Calculated properties

crystal; space group; case; method; remark; substitution energy [eV]
NbAu2; P6/mmm; Pb incorporated on the Au sublattice (Pb(Au)), site fraction 1/18; HSE06; doubtful; 1.99
NiAl2O4; I41/amd; Li incorporated on the Al sublattice (Li(Al)), site fraction 1/8; r²SCAN; doubtful: it includes the strain energy of another functional's geometry; 2.82
ScGaN2; P3m1; Si incorporated on the Ga sublattice (Si(Ga)), site fraction 1/9; LDA; doubtful: it includes the strain energy of another functional's geometry; -0.24
CaPd6As4; P-6m2; Zn substituting for As (9-fold site), 1 in 12; optB88-vdW; doubtful: it includes the strain energy of another functional's geometry; -0.88
Cu2ZnGeTe4; I-4; Pt substituting for Zn, 1 in 4; AM05; doubtful: it includes the strain energy of another functional's geometry; 0.81
Mg5GaSn; P4/mmm; Cd incorporated on the Ga sublattice (Cd(Ga)), site fraction 1/8; LDA; doubtful: it includes the strain energy of another functional's geometry; 0.37
AgInSe2; R-3m; Te incorporated on the Se sublattice (Te(Se)), site fraction 1/26; r²SCAN; doubtful: it includes the strain energy of another functional's geometry; 0.52
SrMgTiPt2; I-4m2; Ca incorporated on the Mg sublattice (Ca(Mg)), site fraction 1/5; GGA-PBEsol; -; 0.65
SrPdAg4; F-43m; Y incorporated on the Sr sublattice (Y(Sr)), site fraction 1/4; TPSS; doubtful: it includes the strain energy of another functional's geometry; -0.77
Ba2ZrTiO6; P4mm; Bi incorporated on the Zr sublattice (Bi(Zr)), site fraction 1/4; r²SCAN+D3(BJ); -; 8.84
Li2YScSe4; P2/m; Hf incorporated on the Sc sublattice (Hf(Sc)), site fraction 1/4; PET-OMat-S+D3(BJ) (machine-learned potential); -; 1.19
CrPd12Sn3; P4/mmm; Zn incorporated on the Sn sublattice (Zn(Sn)) (site 1 of 2), site fraction 1/6; r²SCAN; -; 0.69
Sn2PtSe6; C2/m; P incorporated on the Se sublattice (P(Se)) (next to 1 Pt and 2 Sn), site fraction 1/18; r²SCAN+rVV10; -; 1.54
Ba3ScHf2O9; P-3m1; Nb incorporated on the Hf sublattice (Nb(Hf)), site fraction 1/4; r²SCAN; -; -0.62
Pd5CdP; P4/mmm; Se substituting for P, 1 in 4; SevenNet-0 (machine-learned potential); -; 1.26
Sn2Ge3Si7; Cm; Ga incorporated on the Ge sublattice (Ga(Ge)) (next to 2 Ge and 2 Si), site fraction 1/9; vdW-DF3-opt2; doubtful: it includes the strain energy of another functional's geometry; 0.15